Computed values

crystal & symmetry & system & theory & remark & mean transverse strain [%] \\
\hline
Ta$_{3}$FeS$_{6}$ & P6$_{3}$22 & -1.5% axial strain in the [0001] direction & DFT-PBEsol & - & 0.278 \\
Mo2SeTe3 & P3m1 & +0.5% uniaxial strain along [11-20] & rev-vdW-DF2 & - & -0.099 \\
Na$_{2}$Sr$_{2}$CS & P-6 & -1.5% axial strain in the [0001] direction & DFT-PBEsol & - & 0.505 \\
KCo$_{2}$SbAs & I4mm & -0.75% axial strain in the [001] direction & DFT-PBEsol & - & 0.164 \\
MnRh6Co & P-6m2 & -2.4% uniaxial strain along [1-100] & DFT-PBE & - & 0.671 \\
Mg2SnSiO6 & R3 & +3.6% uniaxial strain along [0001] & DFT-PBE & - & -0.459 \\
Fe2RhNi & P4/mmm & +1.5% uniaxial strain along [001] & DFT-PBE & - & -0.540 \\
ErCsSe4 & P4/nbm & -0.8% strain applied along the [001] axis & DFT-PBEsol & not the ground state & 0.145 \\